Formula & Case & Theory & Remark & Initial-state average ICOHP of the back bonds to W left unbroken, for surface W that gains 1 added S neighbors [eV] & avg. ICOHP (W–W back bonds, intact), after modification, surface W bound to 1 added S [eV] \\
\hline
W(110) + 1.2 S/nm² (adsorbed on the bare surface) & 0.85 nm² surface cell & r²SCAN+rVV10 & from a provisional projection & -2.59 & -2.41 \\